Cu5O2(AsO4)2 [P-1] by the spin-polarised Bethe-Salpeter equation (on G0W0's levels from HSE06) → lowest ligand-field (d→d) transition energy in the Bethe-Salpeter approach 1.02 eV